Simulation summary

fcc Ir(111) / 1 atomic plane of bcc Ta(110) / fcc Ir(111) junction, bottom-up layer order, 6:5:6 surface meshes in the common cell, largest strain 0.9%, in-plane misorientation of close-packed rows 19° between layers 1 and 2 and 19° between layers 2 and 3, crystal axes of the two leads aligned / DFT-r2SCAN (remark: an idealized interface) / bottom Ir net Bader charge per unit interface area: -6.9 e/nm² / net Bader charge per unit area of the Ta: 13.8 e/nm² / net charge per unit area of the top Ir from Bader analysis: -6.9 e/nm²
fcc iridium(111) electrodes sandwiching roughly 10 Å of melt-quenched TiN, E_min of 3 small samples, layers bottom to top, close-packed rows parallel, leads mutually aligned / DFT-r2SCAN (remark: a learned potential made the glass; the film is partly ordered) / bottom Ir net Bader charge per unit interface area: -4.2 e/nm² / Bader charge transfer per unit area, TiN (positive when the TiN donates electrons): 9.5 e/nm² / net charge per unit area of the top Ir from Bader analysis: -5.3 e/nm²
fcc Ir(111) / one sheet of 2H-TaS2 / fcc Ir(111) junction, listed from the bottom up, matched at 13:9:13 surface cells, strained by up to 1%, each crystal's close-packed rows turned from the last one's by 14° then 14°, the two leads twinned, taking the sheet's zigzag rows / r2SCAN+rVV10 (remark: an idealized interface) / bottom Ir net Bader charge per unit interface area: 1.2 e/nm² / net Bader charge per area of the 2H-TaS2: -2.4 e/nm² / net charge per unit area of the top Ir from Bader analysis: 1.2 e/nm²
interface between fcc Ir(111) and MoSi2(110) (space group C11b), bottom → top, 3:1 surface cells, ε_max = 2.2%, close-packed rows ∥ / DFT-r2SCAN (remark: an idealized interface) / bottom Ir net Bader charge per unit interface area: -7.2 e/nm² / upper-MoSi2 net Bader charge per unit area: 7.2 e/nm²